Formula	Space group	Case	Functional	Remark	Result	experimental value
pseudocubic Si$_3$P$_4$	P-43m, #215	-	r2SCAN	-	theoretical energy gap 0.62 eV	-
calcium chromium niobium oxide Ca$_2$CrNbO$_6$	P2$_1$/c, #14	(111) face	r2SCAN+U	-	surface energy γ 1.50 J/m^2	-
zircon-type LuVO$_4$	-	-	ensemble Monte Carlo (on r2SCAN's valleys corrected by HSE06)	-	average electron velocity over the first 50 nm at 300 kV/cm 0.547 10⁷ cm/s; electron drift velocity at 300 kV/cm 0.55 10⁷ cm/s	-
yttrium nickel gallium germanide Y$_4$Ni$_2$GaGe$_4$	C2/m, #12	(40-1) face, without spin polarization	r2SCAN	-	surface energy γ 1.23 J/m^2	-
intermetallic Sc$_2$Zr$_2$Co$_2$In$_5$	Pbam, #55	-	r2SCAN	-	crystal density 7.22 g/cm^3; E$_{compound}$ − E$_{competing}$ phases 58 meV atom⁻¹; atomization energy per atom 4.09 eV atom⁻¹; total DOS at the Fermi energy 0.54 per eV per atom	-
intermetallic Ca$_3$Cu$_8$Sn$_4$	P6$_3$mc, #186	-	r2SCAN	-	modulus of rigidity (G) 36 GPa; modulus of elasticity 93 GPa	-
intermetallic CoGa$_3$	P4$_2$/mnm, #136	-	linear response in r2SCAN	-	electron-phonon coupling constant λ 0.43	-
intermetallic Mg$_2$Ag$_6$In	P4$_2$/mnm, #136	-	r2SCAN	-	crystal density 8.30 g/cm^3; E$_{compound}$ − E$_{competing}$ phases 8 meV atom⁻¹; atomization energy per atom 2.68 eV atom⁻¹; total DOS at the Fermi energy 0.28 per eV per atom	-
YAlO3	Pnma	-	r2SCAN+U	-	B$_0$ 210 GPa	bulk modulus 192 GPa
hcp Ag	-	-	r2SCAN	-	minimum over directions of the phonon-limited resistivity ρ at 300 K (r2SCAN, with SOC correction if any) 1.94 micro-ohm cm	-
Ca$_2$ZnAsN	Fmmm, #69	temperature: 300, grain: 50	Boltzmann equation in the hybrid HSE06	without scattering by electrons, k-mesh untested; metallic, and in good metals electrons carry most of the heat; the lattice part leaves out scattering by electrons, so may be too high	HSE06-BTE ⟨κ$_l$⟩ at 300 K 2.45 W/mK; lattice thermal conductivity along the least conductive direction at 300 K (BTE, HSE06) 2.34 W/mK; HSE06 Boltzmann-transport lattice thermal conductivity anisotropy (highest/lowest direction) at 300 K 1.10; average lattice thermal conductivity at 300 K for a grain size of 50 nm (HSE06) 2 W/mK	-
intermetallic Fe$_5$Ir$_3$	Cmmm, #65	-	r2SCAN+rVV10	-	crystal density 13.59 g/cm^3; E$_{compound}$ − E$_{competing}$ phases 13 meV atom⁻¹; atomization energy per atom 6.06 eV atom⁻¹; total DOS at the Fermi energy 0.30 per eV per atom	-
Li2PdO2	Immm	-	HSE06	-	formation enthalpy -1.45 eV atom⁻¹	-
zirconium lead silicide Zr$_2$PbSi$_3$	Pmmn, #59	-	Ziman's formula (on r2SCAN's electron-phonon coupling, with PBEsol's spin-orbit correction)	-	temperature coefficient of the phonon-limited resistivity at 300 K (r2SCAN, with any spin-orbit correction) 0.380 % per K	-
Sc$_6$Se$_2$S	P2$_1$/c, #14	-	phonons alone in PBEsol, at 300 K	-	300 K mean free path of conduction electrons 2.2 nm	-
beryllium iodide BeI$_2$	Ibam, #72	-	HSE06+D3	-	net spin moment 0.00 μ_B/atom	-